gaseous SbCl3(py), name: trichloro(pyridine)antimony
functional: ωB97X-D3(BJ)
minimum center–ligand bond length r(Sb–Cl): 2.334 angstrom
longest Sb–Cl distance from the central atom to a ligand: 2.371 angstrom
d(Sb–N): 2.638 angstrom
θ$_{min}$(Cl–Sb–Cl): 93 deg
largest ∠Cl–Sb–Cl: 98 deg
Cl-Sb-N bond angle (min.): 80 deg

gaseous SbCl3(SMe2)⁻, doublet, anion of: trichloro(dimethyl sulfide)antimony
functional: ωB97X-D3(BJ)
minimum center–ligand bond length r(Sb–Cl): 2.401 angstrom
longest Sb–Cl distance from the central atom to a ligand: 2.610 angstrom
d(Sb–S): 3.282 angstrom
θ$_{min}$(Cl–Sb–Cl): 93 deg
largest ∠Cl–Sb–Cl: 168 deg
Cl-Sb-S bond angle (min.): 82 deg